DFT results

ZnIr2Zr (space group P4/mmm) by DFT-r2SCAN -> states at Fermi level with spin-orbit coupling 0.21 per eV per atom, cohesive energy with spin-orbit coupling 5.68 eV/atom
Ni3Ag4Sb2O10 (space group C2/m) by r²SCAN+U -> bulk over shear modulus 3.79, longitudinal sound speed 5.02 km/s, transverse sound speed 2.22 km/s, mean sound speed 2.50 km/s, Debye temperature 314 K, minimum lattice thermal conductivity 0.93 W/(m K)
VSiF6 (space group R-3) by r²SCAN+U -> electron mass (in the ab plane) 5.0 m_e, electron mass (along c) 3.1 m_e
AlGaSc (space group P63/mmc) by DFT-r2SCAN -> states at the Fermi level 0.37 per eV per atom
AlCa2SrO (space group P4/mmm) by DFT-r2SCAN -> colour CIELAB (L*) 67, colour CIELAB (a*) -3, colour CIELAB (b*) -2, colour CIELAB (C*) 4
U2MnBa3S9 (space group P-3m1) by r²SCAN+rVV10 -> field gradient Vzz (Mn) 0.116 ×10²¹ V/m², field gradient's asymmetry (Mn) 0.00, quadrupole coupling size (Mn) 0.927 MHz, highest NQR line (Mn) 0.278 MHz
Pu2PoO6 (space group P-3m1) by DFT-r2SCAN -> formation energy -2.73 eV per atom
PtRbP (space group P-6m2) by r²SCAN+rVV10 -> interband ε2 (0.5 eV) 3.2, interband ε2 (0.75 eV) 1.4, interband ε2 (1 eV) 0.64, interband ε2 (1.25 eV) 0.42, interband ε2 (1.5 eV) 8.2, interband ε2 (2 eV) 5.7
WNb3Te7Se (space group R3m) by r²SCAN+rVV10 -> nearest neighbours (W–Se) 2.60 Å, nearest neighbours (W–Te) 2.75 Å, nearest neighbours (Nb–Te) 2.79 Å
VCrP (space group Ima2) by DFT-r2SCAN -> magnetisation 0.016 T, spin polarisation at Fermi level -25 %
La4AsTe2Se (space group P2/m) by r²SCAN+rVV10 -> width of hyperbolic range 0.00 eV, mean interband ε2 from 800 to 2500 nm 14
Ga2Mn2Cr3 (space group R-3m) by DFT-r2SCAN -> largest spin moment within a sphere 3.55 μB